DFT results

With r²SCAN, we obtain for CGe2 [Imm2] a density ρ of 5.797 g/cc, a mean nearest-neighbour distance of 2.065 Å, a lattice constant a of 3.468 Å, a unit-cell parameter b of 10.48 Å, a c of 4.957 Å and an average distance from the C site to its 4 nearest neighbors of 2.042 Å.

Calculations on MgZnCl4 [P-4m2] (+2% uniaxial strain along [110]) with rev-vdW-DF2 yield a mean atomic volume of 25.0 A^3/atom.

Calculations on WMoO4 [Cmmm] with MACE-MPA-0 (machine-learned potential) (remark: doubtful: it relaxed to a cell whose proportions differ from the given one's by over 8%; without LO-TO splitting) yield a maximum zone-center phonon frequency (no LO-TO splitting) of 703 cm^-1.

With GFN1-xTB (tight binding), we obtain for Pb6SeTe5 [P2/m] (remark: without LO-TO splitting) a maximum zone-center phonon frequency (no LO-TO splitting) of 172 cm^-1.